Calculated properties

compound	symmetry	case	method	Sb off-site displacement Δr [Å]
wurtzite ZnO	P63mc	Sb on Zn's site, charge +2, 1 unpaired electron	r2SCAN meta-GGA	0.03